{"formula": "Co₂PtNi₂", "case": "(001) film, approximately 8 Å in thickness, {110}-oriented in the parent tetragonal frame, manganese in place of the outermost cobalt", "xc": "HSE06", "computed energy gap [eV]": 0.00}
{"formula": "monoclinic Rh₃Cu₇", "sg": "C2/m, No. 12", "case": "(100) slab, 12.9-Å-thick slab", "xc": "r²SCAN", "computed energy gap [eV]": 0.00}
{"formula": "tetragonal Hf₄TiC₅", "sg": "I4/m, No. 87", "case": "(100) slab, 10.8-Å-thick slab", "xc": "HSE06", "computed energy gap [eV]": 0.00}
{"formula": "Pd₈AgZn₂", "case": "(010) film, ~10 Å thick, indexed on the ordered crystal's axes, outermost Pd replaced by Pt", "xc": "r²SCAN", "computed energy gap [eV]": 0.00}
{"formula": "tetragonal SrMgHfPt₂", "sg": "I-4m2, No. 119", "case": "(100) slab, 6.5-Å-thick slab", "xc": "HISS+SOC", "computed energy gap [eV]": 0.00}
{"formula": "orthorhombic Rb₂KP", "sg": "Cmcm, No. 63", "xc": "HSE06", "computed energy gap [eV]": 0.61}
{"formula": "Ba2Bi2O2Te3", "sg": "C2/m", "case": "(010) surface, 8.7 Å film", "xc": "LDA", "computed energy gap [eV]": 1.01}
{"formula": "K2AcBiTe4", "sg": "P2/m", "xc": "r²SCAN", "computed energy gap [eV]": 1.70}